Simulation summary

When a B atom (in BCl2; bonded to 2 Cl, and to O of the surface) of reacted BCl3 (split into BCl2 (on O and Zn) and Cl (on Ga)) on InGaZnO₄ (amorphous, bare surface) (surface coverage 0.86 nm⁻²) is calculated with r2SCAN+rVV10 (remark: one small patch, and a learned potential made the glass; other products may be lower), the smallest bonded B–Cl distance is 1.74 angstrom, the longest B–Cl bond length is 1.90 angstrom, the B(adsorbate)-O(surface) bond distance is 1.30 angstrom and the height relative to the topmost heavy atom of the surface before adsorption is 1.2 angstrom. We ran r2SCAN+rVV10 on a B atom (in BCl2; bonded to 2 Cl, and to 2 Ru of the surface) of reacted BCl3 (split into BCl2 (on Ru) and Cl (on Al and Ru)) on clean RuAl(110) slab (surface coverage 1.00 nm⁻²) (remark: other products may be lower) and found that its smallest bonded B–Cl distance is 1.86 angstrom, its longest B–Cl bond length is 1.87 angstrom, its B(adsorbate)-Ru(surface) bond distance is 2.09 angstrom and its height relative to the topmost heavy atom of the surface before adsorption is 1.6 angstrom. We ran r2SCAN+rVV10 on a B atom (in BCl2; bonded to 2 Cl, and to O of the surface) of the adsorbed product of the step O-H* + BCl3 → O-BCl2* + HCl on α-cristobalite SiO2(101) with 4.9 single silanols per nm² (coverage 0.61 per nm²) (remark: the product may have lower forms) and found that its smallest bonded B–Cl distance is 1.75 angstrom, its longest B–Cl bond length is 1.77 angstrom, its B(adsorbate)-O(surface) bond distance is 1.34 angstrom and its height relative to the topmost heavy atom of the surface before adsorption is 0.9 angstrom.